1. a-SiO2 (4.1 OH/nm²), HfCl4 adsorbed on a full inhibitor layer of pivalic acid (bound by tBuCOOH + OH* → C5H9O2* + H2O; 2.8 per nm²), 1.45 nm² surface unit cell: transition-state theory on optB88-vdW//r2SCAN+rVV10 (remark: not checked against measurements; one patch of a glass that a learned potential made; the slab has a lower form; with estimated vibrations) Arrhenius activation energy of molecular desorption at 250 °C 1.17 eV, log10 of the molecular desorption rate constant in s⁻¹ at 150 °C 3.9, log10 of the molecular desorption rate constant in s⁻¹ at 250 °C 6.6, log10 of the molecular desorption rate constant in s⁻¹ at 350 °C 8.4